First-principles data

Q: What does DFT-HSE06 give for tetragonal Li2SrV2O7 [I4/mmm, no. 139]?
A: The computed minimum direct energy gap is 1.64 eV.

Q: What does DFT-HSE06 give for monoclinic CeTi2O6 [C2/m, no. 12]?
A: The computed minimum direct energy gap is 3.90 eV.
Experimentally, CeTi2O6 (C2/m) has a band gap of 2.7 eV.

Task: estimate the DFT-HSE06 result for monoclinic MgSnGeO5 [C2/c, no. 15].
Answer: computed minimum direct energy gap 4.54 eV, ρ_calc 4.77 g/cm³ and energy above the convex hull of competing phases 44 meV atom⁻¹

Q: What does DFT-HSE06 give for orthorhombic ZrGeTe3Se [Pmn2_1, no. 31]?
A: The computed minimum direct energy gap is 1.39 eV and the computed band-gap energy (incl. SOC) is 1.09 eV.